Q: What does DFT-r2SCAN give for half-Heusler HfIrAs [F-43m]?
A: The volume is 18.8 Å^3/atom.

Task: estimate the r²SCAN+U result for MnAlB3O7 [Cmme, no. 67].
Answer: formation energy per atom -2.69 eV per atom

Task: estimate the r²SCAN+U+rVV10 result for TiW2O7 [Pc].
Answer: theoretical lowest direct bandgap 1.09 eV

Task: estimate the DFT-r2SCAN result for Co3Ni4 [Cmcm, no. 63].
Answer: ρ_calc 9.21 g/cm3, energy relative to competing phases 5 meV atom⁻¹, cohesive energy (E_coh) 4.70 eV per atom and density of states at the Fermi level 0.66 per eV per atom

Q: What does r²SCAN+rVV10 with independent particles and HSE06's gap give for Sr2SnI3 [P-3m1, no. 164] (gap: HSE06, wavelength: 589, thickness: 500)?
A: The spread of the absorption onset energy E_onset between polarisations is 1.16 eV, the abs. coeff. (589 nm) is 9.73 per μm, the theoretical maximum solar cell efficiency for a film 500 nm thick is 12.9 % and the high-frequency dielectric constant ε_∞ in the independent-particle approximation is 6.11.

Task: estimate the DFT-r2SCAN result for Cr6C [C2/m, no. 12].
Answer: formation energy per atom 0.04 eV per atom

Task: estimate the DFT-r2SCAN result for a (015)-oriented surface of Pr3Ni4As4 [Immm, no. 71] (spin polarisation off).
Answer: surface energy 1.08 J/m^2

Task: estimate the r²SCAN+DMFT at 600 K with a fixed double counting result for Fe5Co2 [R-3m, no. 166].
Answer: magnetic-ion share of the DMFT DOS at the gap edge where that share is smaller (0 if gapless or if a wide band sets the gap) 0.00 % and site-averaged persistent magnetic moment μ_Fe in DMFT 2.00 μ_B

Q: What does DFT-r2SCAN give for Ba2ThGeO6 [P63/mmc]?
A: The volume is 15.8 Å^3/atom.

Task: estimate the HSE06 with spin-orbit coupling result for LiTl2CuSiTe4 [Ima2, no. 46].
Answer: difference between the direct and fundamental band gaps (HSE06+SOC) 0.37 eV and spin–orbit lowering of the HSE06 gap E_g 0.24 eV

Task: estimate the a test of r²SCAN+U+rVV10's magnetic order (no splitting calculated) result for MoOBr2 [C2/m, no. 12].
Answer: mean AM spin splitting at the HSE06 level 0.000 eV

Task: estimate the r²SCAN+U result for CuPdO2 [I4_122, no. 98].
Answer: max. atomic moment 0.65 μ_B, magnetisation μ_0M 0.00 T and energy of the lowest non-ferromagnetic order relative to the ferromagnetic state -22 meV per magnetic atom